First-principles data

transition-state theory with Eckart tunneling on ωB97M-V//ωB97X-D3(BJ) predicts that the gas-phase H/Cl exchange between tungstenocene dihydride and TiCl$_{4}$, forming Cp2WHCl and TiHCl$_{3}$ (remark: not checked against measurements) has a log10 of the rate constant in cm³ molecule⁻¹ s⁻¹ (100 °C, high-pressure limit) of -27.7, a log10 of the rate constant in cm³ molecule⁻¹ s⁻¹ (200 °C, high-pressure limit) of -25.1, a log10 of the rate constant in cm³ molecule⁻¹ s⁻¹ (300 °C, high-pressure limit) of -23.4 and a log10 of the rate constant in cm³ molecule⁻¹ s⁻¹ (400 °C, high-pressure limit) of -22.2.
transition-state theory with Eckart tunneling on ωB97M-V//ωB97X-D3(BJ) predicts that the gas-phase protolysis MoO2(acac)2 + HN(CH3)2 → MoO2(N(CH3)2)(acac) + Hacac (Hacac: acetylacetone (enol), acac: acetylacetonate) (remark: this method missed its lab check on rates) has a log10 of the rate constant in cm³ molecule⁻¹ s⁻¹ (100 °C, high-pressure limit) of -17.3, a log10 of the rate constant in cm³ molecule⁻¹ s⁻¹ (200 °C, high-pressure limit) of -16.9, a log10 of the rate constant in cm³ molecule⁻¹ s⁻¹ (300 °C, high-pressure limit) of -16.5 and a log10 of the rate constant in cm³ molecule⁻¹ s⁻¹ (400 °C, high-pressure limit) of -16.3.
transition-state theory with Eckart tunneling on PW6B95-D3(BJ)//ωB97X-D3(BJ) predicts that the gas-phase protolysis Ti(CH3)2Cp2 + HCl → Ti(CH3)2CpCl + CpH (remark: the same calculation in ωB97M-V missed its lab check on rates; a lower saddle may exist) has a log10 of the rate constant in cm³ molecule⁻¹ s⁻¹ (100 °C, high-pressure limit) of -31.7, a log10 of the rate constant in cm³ molecule⁻¹ s⁻¹ (200 °C, high-pressure limit) of -27.8, a log10 of the rate constant in cm³ molecule⁻¹ s⁻¹ (300 °C, high-pressure limit) of -25.2 and a log10 of the rate constant in cm³ molecule⁻¹ s⁻¹ (400 °C, high-pressure limit) of -23.3.
transition-state theory with Eckart tunneling on r2SCAN-D4//ωB97X-D3(BJ) gives the gas-phase protolysis TaH3Cp2 + CH3SH → TaH2(CH3S)Cp2 + H2 (remark: the same calculation in ωB97M-V missed its lab check on rates) a log10 of the rate constant in cm³ molecule⁻¹ s⁻¹ (100 °C, high-pressure limit) of -29.9, a log10 of the rate constant in cm³ molecule⁻¹ s⁻¹ (200 °C, high-pressure limit) of -26.6, a log10 of the rate constant in cm³ molecule⁻¹ s⁻¹ (300 °C, high-pressure limit) of -24.5 and a log10 of the rate constant in cm³ molecule⁻¹ s⁻¹ (400 °C, high-pressure limit) of -22.9.
transition-state theory with Eckart tunneling on PBE0-D3(BJ)//ωB97X-D3(BJ) predicts that the gas-phase protolysis SiH(N(CH3)2)3 + HI → SiHI(N(CH3)2)2 + HN(CH3)2 (remark: the same calculation in ωB97M-V missed its lab check on rates; overstated, as the saddle lies below the reactants) has a log10 of the rate constant in cm³ molecule⁻¹ s⁻¹ (100 °C, high-pressure limit) of -11.5, a log10 of the rate constant in cm³ molecule⁻¹ s⁻¹ (200 °C, high-pressure limit) of -12.1, a log10 of the rate constant in cm³ molecule⁻¹ s⁻¹ (300 °C, high-pressure limit) of -12.5 and a log10 of the rate constant in cm³ molecule⁻¹ s⁻¹ (400 °C, high-pressure limit) of -12.7.
transition-state theory with Eckart tunneling on PW6B95-D3(BJ)//ωB97X-D3(BJ) predicts that the protolysis reaction VCl4(g) + (CH3)2NNH2(g) → V(CH3N(CH3)NH)Cl3(g) + HCl(g) (remark: the same calculation in ωB97M-V missed its lab check on rates; overstated, as the saddle lies below the reactants) has a log10 of the rate constant in cm³ molecule⁻¹ s⁻¹ (100 °C, high-pressure limit) of -12.8, a log10 of the rate constant in cm³ molecule⁻¹ s⁻¹ (200 °C, high-pressure limit) of -13.2, a log10 of the rate constant in cm³ molecule⁻¹ s⁻¹ (300 °C, high-pressure limit) of -13.5 and a log10 of the rate constant in cm³ molecule⁻¹ s⁻¹ (400 °C, high-pressure limit) of -13.6.
transition-state theory with Eckart tunneling on CCSD(T)//ωB97X-D3(BJ) predicts that Pt(CH$_{2}$CHCH$_{2}$)$_{2}$ + HI → Pt(CH$_{2}$CHCH$_{2}$)I + CH$_{3}$CHCH$_{2}$ (gas-phase protonolysis) (remark: the same calculation in ωB97M-V missed its lab check on rates; its basis overbinds saddles with such heavy atoms, so the barrier is probably too low) has a log10 of the rate constant in cm³ molecule⁻¹ s⁻¹ (100 °C, high-pressure limit) of -16.4, a log10 of the rate constant in cm³ molecule⁻¹ s⁻¹ (200 °C, high-pressure limit) of -15.7, a log10 of the rate constant in cm³ molecule⁻¹ s⁻¹ (300 °C, high-pressure limit) of -15.2 and a log10 of the rate constant in cm³ molecule⁻¹ s⁻¹ (400 °C, high-pressure limit) of -14.9.
transition-state theory with Eckart tunneling on PBE0-D3(BJ)//ωB97X-D3(BJ) gives the gas-phase ligand exchange SiH2F2 + SiH4 → SiH3F + SiH3F (remark: not checked against measurements) a log10 of the rate constant in cm³ molecule⁻¹ s⁻¹ (100 °C, high-pressure limit) of -35.2, a log10 of the rate constant in cm³ molecule⁻¹ s⁻¹ (200 °C, high-pressure limit) of -30.5, a log10 of the rate constant in cm³ molecule⁻¹ s⁻¹ (300 °C, high-pressure limit) of -27.4 and a log10 of the rate constant in cm³ molecule⁻¹ s⁻¹ (400 °C, high-pressure limit) of -25.1.
transition-state theory with Eckart tunneling on r2SCAN-D4//ωB97X-D3(BJ) predicts that the gas-phase protolysis Ru(Me-amd)2(CO)2 + (CH3)2NNH2 → Ru(CH3N(CH3)NH)(Me-amd)(CO)2 + HMe-amd (HMe-amd: N,N'-dimethylacetamidine, Me-amd: N,N'-dimethylacetamidinate) (remark: the same calculation in ωB97M-V missed its lab check on rates; overstated, as the saddle lies below the reactants) has a log10 of the rate constant in cm³ molecule⁻¹ s⁻¹ (100 °C, high-pressure limit) of -15.1, a log10 of the rate constant in cm³ molecule⁻¹ s⁻¹ (200 °C, high-pressure limit) of -13.8, a log10 of the rate constant in cm³ molecule⁻¹ s⁻¹ (300 °C, high-pressure limit) of -13.7 and a log10 of the rate constant in cm³ molecule⁻¹ s⁻¹ (400 °C, high-pressure limit) of -14.0.
transition-state theory with Eckart tunneling on r2SCAN-D4//ωB97X-D3(BJ) predicts that gas-phase abstraction from SiH(CH$_{3}$)$_{3}$ by NH$_{2}$ to form Si(CH$_{3}$)$_{3}$ and NH$_{3}$ has a log10 of the rate constant in cm³ molecule⁻¹ s⁻¹ (100 °C, high-pressure limit) of -12.2, a log10 of the rate constant in cm³ molecule⁻¹ s⁻¹ (200 °C, high-pressure limit) of -12.1, a log10 of the rate constant in cm³ molecule⁻¹ s⁻¹ (300 °C, high-pressure limit) of -12.0 and a log10 of the rate constant in cm³ molecule⁻¹ s⁻¹ (400 °C, high-pressure limit) of -12.0.
transition-state theory with Eckart tunneling on PBE0-D3(BJ)//ωB97X-D3(BJ) predicts that the gas-phase ligand exchange SiH3N(CH3)2 + In(CH3)3 → SiH2(CH3)(N(CH3)2) + InH(CH3)2 (remark: not checked against measurements) has a log10 of the rate constant in cm³ molecule⁻¹ s⁻¹ (100 °C, high-pressure limit) of -27.3, a log10 of the rate constant in cm³ molecule⁻¹ s⁻¹ (200 °C, high-pressure limit) of -25.0, a log10 of the rate constant in cm³ molecule⁻¹ s⁻¹ (300 °C, high-pressure limit) of -23.5 and a log10 of the rate constant in cm³ molecule⁻¹ s⁻¹ (400 °C, high-pressure limit) of -22.4.
transition-state theory with Eckart tunneling on ωB97M-V//ωB97X-D3(BJ) predicts that the gas-phase oxidative addition of CH$_{3}$OH to Ir(Me-amd)(CO)$_{2}$ to give IrH(Me-amd)(CH$_{3}$O)(CO)$_{2}$ (Me-amd: N,N'-dimethylacetamidinate) (remark: this method missed its lab check on rates; may be far slower at low pressure) has a log10 of the rate constant in cm³ molecule⁻¹ s⁻¹ (100 °C, high-pressure limit) of -35.9, a log10 of the rate constant in cm³ molecule⁻¹ s⁻¹ (200 °C, high-pressure limit) of -31.5, a log10 of the rate constant in cm³ molecule⁻¹ s⁻¹ (300 °C, high-pressure limit) of -28.6 and a log10 of the rate constant in cm³ molecule⁻¹ s⁻¹ (400 °C, high-pressure limit) of -26.5.
transition-state theory with Eckart tunneling on PW6B95-D3(BJ)//ωB97X-D3(BJ) gives the gas-phase addition WOF4 + SiCl(CH3)3 → W(Si(CH3)3(O))ClF4 (remark: not checked against measurements; may be far slower at low pressure) a log10 of the rate constant in cm³ molecule⁻¹ s⁻¹ (100 °C, high-pressure limit) of -26.3, a log10 of the rate constant in cm³ molecule⁻¹ s⁻¹ (200 °C, high-pressure limit) of -24.0, a log10 of the rate constant in cm³ molecule⁻¹ s⁻¹ (300 °C, high-pressure limit) of -22.5 and a log10 of the rate constant in cm³ molecule⁻¹ s⁻¹ (400 °C, high-pressure limit) of -21.4.
transition-state theory with Eckart tunneling on PBE0-D3(BJ)//ωB97X-D3(BJ) predicts that the gas-phase addition W((CH3)3CN)2(N(CH3)2)2 + H2 → WH((CH3)3CNH)((CH3)3CN)(N(CH3)2)2 (remark: not checked against measurements; may be far slower at low pressure) has a log10 of the rate constant in cm³ molecule⁻¹ s⁻¹ (100 °C, high-pressure limit) of -31.0, a log10 of the rate constant in cm³ molecule⁻¹ s⁻¹ (200 °C, high-pressure limit) of -27.4, a log10 of the rate constant in cm³ molecule⁻¹ s⁻¹ (300 °C, high-pressure limit) of -24.8 and a log10 of the rate constant in cm³ molecule⁻¹ s⁻¹ (400 °C, high-pressure limit) of -23.0.
transition-state theory with Eckart tunneling on PW6B95-D3(BJ)//ωB97X-D3(BJ) gives PtClF(CO)$_{2}$ + HF → PtF$_{2}$(CO)$_{2}$ + HCl (gas-phase protonolysis) (remark: the same calculation in ωB97M-V missed its lab check on rates) a log10 of the rate constant in cm³ molecule⁻¹ s⁻¹ (100 °C, high-pressure limit) of -25.8, a log10 of the rate constant in cm³ molecule⁻¹ s⁻¹ (200 °C, high-pressure limit) of -23.1, a log10 of the rate constant in cm³ molecule⁻¹ s⁻¹ (300 °C, high-pressure limit) of -21.4 and a log10 of the rate constant in cm³ molecule⁻¹ s⁻¹ (400 °C, high-pressure limit) of -20.1.
transition-state theory with Eckart tunneling on PW6B95-D3(BJ)//ωB97X-D3(BJ) gives the gas-phase abstraction Cu(hfac)(cod) + OH → Cu(cyclo[CH2CH2CHCHCH2CHCHCH])(hfac) + H2O (cod: 1,5-cyclooctadiene, hfac: hexafluoroacetylacetonate) (remark: not checked against measurements; overstated, as the saddle lies below the reactants) a log10 of the rate constant in cm³ molecule⁻¹ s⁻¹ (100 °C, high-pressure limit) of -9.3, a log10 of the rate constant in cm³ molecule⁻¹ s⁻¹ (200 °C, high-pressure limit) of -9.2, a log10 of the rate constant in cm³ molecule⁻¹ s⁻¹ (300 °C, high-pressure limit) of -9.3 and a log10 of the rate constant in cm³ molecule⁻¹ s⁻¹ (400 °C, high-pressure limit) of -9.5.
transition-state theory with Eckart tunneling on PBE0-D3(BJ)//ωB97X-D3(BJ) predicts that SiH$_{2}$Cl$_{2}$ + H$_{2}$ → SiH$_{3}$Cl + HCl (gas-phase protonolysis) (remark: the same calculation in ωB97M-V missed its lab check on rates) has a log10 of the rate constant in cm³ molecule⁻¹ s⁻¹ (100 °C, high-pressure limit) of -39.9, a log10 of the rate constant in cm³ molecule⁻¹ s⁻¹ (200 °C, high-pressure limit) of -33.9, a log10 of the rate constant in cm³ molecule⁻¹ s⁻¹ (300 °C, high-pressure limit) of -30.0 and a log10 of the rate constant in cm³ molecule⁻¹ s⁻¹ (400 °C, high-pressure limit) of -27.3.
transition-state theory with Eckart tunneling on PW6B95-D3(BJ)//ωB97X-D3(BJ) gives the gas-phase silylation SiH2I2 + Si2Cl6 → SiH2ISiCl3 + SiCl3I (remark: not checked against measurements; a lower saddle may exist) a log10 of the rate constant in cm³ molecule⁻¹ s⁻¹ (100 °C, high-pressure limit) of -53.2, a log10 of the rate constant in cm³ molecule⁻¹ s⁻¹ (200 °C, high-pressure limit) of -45.2, a log10 of the rate constant in cm³ molecule⁻¹ s⁻¹ (300 °C, high-pressure limit) of -40.0 and a log10 of the rate constant in cm³ molecule⁻¹ s⁻¹ (400 °C, high-pressure limit) of -36.3.
transition-state theory with Eckart tunneling on PBE0-D3(BJ)//ωB97X-D3(BJ) gives the gas-phase abstraction Hf(N(CH3)2)3Cp + CH3 → Hf(CH3NCH2)(N(CH3)2)2Cp + CH4 (remark: not checked against measurements) a log10 of the rate constant in cm³ molecule⁻¹ s⁻¹ (100 °C, high-pressure limit) of -15.4, a log10 of the rate constant in cm³ molecule⁻¹ s⁻¹ (200 °C, high-pressure limit) of -15.0, a log10 of the rate constant in cm³ molecule⁻¹ s⁻¹ (300 °C, high-pressure limit) of -14.8 and a log10 of the rate constant in cm³ molecule⁻¹ s⁻¹ (400 °C, high-pressure limit) of -14.5.
transition-state theory with Eckart tunneling on PW6B95-D3(BJ)//ωB97X-D3(BJ) gives the gas-phase oxidative addition Ru(C2H5)Cp(CO) + HBr → RuH(C2H5)CpBr(CO) (remark: the same calculation in ωB97M-V missed its lab check on rates; may be far slower at low pressure) a log10 of the rate constant in cm³ molecule⁻¹ s⁻¹ (100 °C, high-pressure limit) of -16.6, a log10 of the rate constant in cm³ molecule⁻¹ s⁻¹ (200 °C, high-pressure limit) of -15.8, a log10 of the rate constant in cm³ molecule⁻¹ s⁻¹ (300 °C, high-pressure limit) of -15.2 and a log10 of the rate constant in cm³ molecule⁻¹ s⁻¹ (400 °C, high-pressure limit) of -14.8.
transition-state theory with Eckart tunneling on PW6B95-D3(BJ)//ωB97X-D3(BJ) gives the gas-phase protolysis Rh(EtCp)(chd) + HCl → Rh(chd)Cl + EtCpH (EtCpH: 1-ethylcyclopentadiene, chd: 1,3-cyclohexadiene) (remark: the same calculation in ωB97M-V missed its lab check on rates) a log10 of the rate constant in cm³ molecule⁻¹ s⁻¹ (100 °C, high-pressure limit) of -25.3, a log10 of the rate constant in cm³ molecule⁻¹ s⁻¹ (200 °C, high-pressure limit) of -22.8, a log10 of the rate constant in cm³ molecule⁻¹ s⁻¹ (300 °C, high-pressure limit) of -21.2 and a log10 of the rate constant in cm³ molecule⁻¹ s⁻¹ (400 °C, high-pressure limit) of -20.0.
transition-state theory with Eckart tunneling on PW6B95-D3(BJ)//ωB97X-D3(BJ) predicts that Al(CH$_{3}$)(OH)Cl + H$_{2}$O → Al(OH)$_{2}$Cl + CH$_{4}$ (gas-phase protonolysis) (remark: the same calculation in ωB97M-V missed its lab check on rates) has a log10 of the rate constant in cm³ molecule⁻¹ s⁻¹ (100 °C, high-pressure limit) of -13.9, a log10 of the rate constant in cm³ molecule⁻¹ s⁻¹ (200 °C, high-pressure limit) of -13.8, a log10 of the rate constant in cm³ molecule⁻¹ s⁻¹ (300 °C, high-pressure limit) of -13.8 and a log10 of the rate constant in cm³ molecule⁻¹ s⁻¹ (400 °C, high-pressure limit) of -13.7.
transition-state theory with Eckart tunneling on ωB97M-V//ωB97X-D3(BJ) gives the gas-phase ligand metathesis Mo(N(CH$_{3}$)$_{2}$)4 + SiH$_{2}$I$_{2}$ ⟶ Mo(N(CH$_{3}$)$_{2}$)3I + SiH$_{2}$IN(CH$_{3}$)$_{2}$ (remark: not checked against measurements; part of the path wasn't followed, so the barrier may be higher; one step's saddle wasn't found in DFT; overstated, as the saddle lies below the reactants) a log10 of the rate constant in cm³ molecule⁻¹ s⁻¹ (100 °C, high-pressure limit) of -19.4, a log10 of the rate constant in cm³ molecule⁻¹ s⁻¹ (200 °C, high-pressure limit) of -19.0, a log10 of the rate constant in cm³ molecule⁻¹ s⁻¹ (300 °C, high-pressure limit) of -18.6 and a log10 of the rate constant in cm³ molecule⁻¹ s⁻¹ (400 °C, high-pressure limit) of -18.3.
transition-state theory with Eckart tunneling on r2SCAN-D4//ωB97X-D3(BJ) predicts that the gas-phase protolysis BBr2F + HF → BBrF2 + HBr (remark: the same calculation in ωB97M-V missed its lab check on rates) has a log10 of the rate constant in cm³ molecule⁻¹ s⁻¹ (100 °C, high-pressure limit) of -17.2, a log10 of the rate constant in cm³ molecule⁻¹ s⁻¹ (200 °C, high-pressure limit) of -16.3, a log10 of the rate constant in cm³ molecule⁻¹ s⁻¹ (300 °C, high-pressure limit) of -15.7 and a log10 of the rate constant in cm³ molecule⁻¹ s⁻¹ (400 °C, high-pressure limit) of -15.2.